First-principles data

α-quartz SiO2 (P3221), As on Si's site next to a vacancy of Si
functional: HSE06
remark: As_Si–v_Si(-5) can rearrange into a lower defect; the host may rearrange around As_Si–v_Si(-5); As_Si–v_Si(-5) may not be converged
metastable transition level above valence band (-4/-5): 6.50 eV
metastable transition level below conduction band (-4/-5): 1.28 eV

HfSiO4 (I41/amd), Hf vacancy
functional: r²SCAN
metastable transition level above valence band (0/-1): 0.86 eV
metastable transition level above valence band (-1/-2): 0.82 eV
metastable transition level above valence band (-2/-3): 1.13 eV

monoclinic ZrO2 (P21/c), Mg on Zr's site next to Ti on Zr's site
functional: r²SCAN
metastable transition level above valence band (0/-1): 0.76 eV
metastable transition level above valence band (-1/-2): 0.35 eV

monoclinic HfO2, H-N pair (H_{i}–N_{i})
functional: HSE06
remark: H_i–N_i(-2) can rearrange into a lower defect; the host may rearrange around H_i–N_i(-2); H_i–N_i can rearrange into a lower defect
metastable transition level above valence band (-1/-2): 2.79 eV
metastable transition level below conduction band (-1/-2): 2.90 eV